Computed values

Crystal  Space group  System  Functional  Remark  Result
Cr2O3  R-3c  +1.5% uniaxial strain along [11-20]  CHGNet 0.3.0 (machine-learned potential)  -  strain energy per atom 1.156 meV atom⁻¹; tension-positive uniaxial stress 2.381 GPa
MnFe2Ni3  Pmma  -0.75% uniaxial strain along [001]  MEAM (force field)  -  strain energy per atom 0.385 meV atom⁻¹; tension-positive uniaxial stress -1.419 GPa
monoclinic PbTeO3  P21/m, No. 11  -2% uniaxial strain along [010]  DFT-r2SCAN  -  strain energy per atom 1.744 meV atom⁻¹; tension-positive uniaxial stress -1.498 GPa
rhombohedral Li2SbNbO6  R-3, No. 148  -2% uniaxial strain along [11-20]  DFT-r2SCAN  doubtful: it includes the strain energy of another functional's geometry  strain energy per atom 2.931 meV atom⁻¹
monoclinic Co2PtNiSi4  Pm, No. 6  -2% biaxial strain in the (001) plane  GFN1-xTB (tight binding)  doubtful: it relaxed to a cell whose proportions differ from the given one's by over 8%  strain energy per atom 7.449 meV atom⁻¹; mean in-plane stress (negative in compression) -4.457 GPa
trigonal Al3P2As  P3m1, No. 156  +2.25% shear strain between [1-100] and [11-20]  DFT-PBEsol  -  strain energy per atom 1.606 meV atom⁻¹; shear stress 1.075 GPa
tetragonal Ba2PbSnO6  P4/mmm, No. 123  +1% biaxial strain in the (001) plane  DFT-PBEsol  -  strain energy per atom 2.406 meV atom⁻¹; mean in-plane stress (negative in compression) 2.741 GPa
trigonal Hg2SeTe  P3m1, No. 156  +3% uniaxial strain along [11-20], other dimensions held  DFT-PBEsol  -  strain energy per atom 5.411 meV atom⁻¹; tension-positive uniaxial stress 1.801 GPa